Calculated properties

formula	case	functional	remark	min. harmonic freq. in the band [cm^-1]	max. harmonic freq. in the band [cm^-1]
hydroxylated α-cristobalite SiO₂(101) (single silanols, 4.9 OH/nm²)	band of the O-H stretch of hydrogen-bonded OH bonded to Si (2 modes per cell) at the reacting site after the step O-MoCl4* + N2H4 → O-MoCl3(NHNH2)* + HCl (earlier: MoCl5 binds at O-H and loses Cl as HCl), 1.6 nm² cell	r2SCAN+rVV10	such values missed their lab check in r2SCAN+rVV10; the product may have lower forms	3561	3584